{"formula": "ordered MgSn0.25Ge0.25Si0.5N2", "sg": "No. 1", "xc": "rVV10", "remark": "doubtful: it includes the strain energy of another functional's geometry", "enthalpy of mixing ΔH_mix from the Pc end members Mg2GeSiN4 and Mg2SnSiN4 [meV atom⁻¹]": 1.065}